Within r²SCAN ΔSCF on r²SCAN+rVV10 geometries, a surface Mo atom (bonded to 10 Mo, and to W of the adsorbate; level with the adsorbate-free surface's top heavy atom; one of 2 alike) beside the adsorbed product of the step WF4* → WF3* + F* (earlier: WF6 dissociates at its bond to F, then the fragment gives F to the face) on bare Mo(110) surface (coverage 0.89 per nm²) (remark: its lab check passed, but had no case like this; the product may have lower forms) is found to have a binding energy of the Mo 3d5/2 photoemission line (zero at the Fermi level, calibrated using one measured line) of 227.56 eV, a ΔEB(Mo 3d5/2) relative to the substrate line of -0.34 eV, a Mo 3d5/2 XPS shift due to initial-state effects, measured from the substrate's own peak of -0.37 eV and a Mo 3d5/2 core-level shift from the substrate line (final-state part only) of 0.03 eV.